## NO on the (10-11) surface of ruthenium
optB88-vdW//rev-vdW-DF2 results
remark: the same calculation in rev-vdW-DF2 missed its lab check
adsorption energy (negative if bound): -2.99 eV
formation energy (against NH3(g), H2O(g) and H2(g)): 1.11 eV

## reaction Al(EtCp)Cl* → Al(EtCp)* + Cl* on Al/Ni-terminated NiAl(110)
optB88-vdW//rev-vdW-DF2 results
remark: the same calculation in rev-vdW-DF2 missed its lab check
activation barrier from the adsorbed reactant: 0.16 eV